Simulation summary

| Formula | System | Theory | Remark | Harmonic Gibbs free energy of adsorption at 10 Pa and 200 °C [eV] | Harmonic Gibbs free energy of adsorption at 10 Pa and 300 °C [eV] | Harmonic Gibbs free energy of adsorption at 10 Pa and 400 °C [eV] |
|---|---|---|---|---|---|---|
| SiF$_2$I$_2$ on Si-terminated tetragonal MoSi$_2$(112) | - | optB88-vdW//rev-vdW-DF2 | the same calculation in rev-vdW-DF2 missed its lab check on binding energies | 0.66 | 0.92 | 1.17 |
| Al(CH$_3$)Br$_2$(ads) on Mo(111) | - | RPBE//rev-vdW-DF2 | the same calculation in rev-vdW-DF2 missed its lab check on binding energies | -1.18 | -0.90 | -0.62 |
| Zn(C$_2$H$_5$)(acac) surface species on the (0001) facet of Ru | acac: acetylacetonate | r2SCAN+rVV10//rev-vdW-DF2 | the same calculation in rev-vdW-DF2 missed its lab check on binding energies | -1.77 | -1.44 | -1.12 |
| adsorbed cyclopentadiene (C5H6) on Rh(211) | - | r2SCAN+rVV10//rev-vdW-DF2 | the same calculation in rev-vdW-DF2 missed its lab check on binding energies; the slab's lower magnetic state isn't used | -1.76 | -1.49 | -1.21 |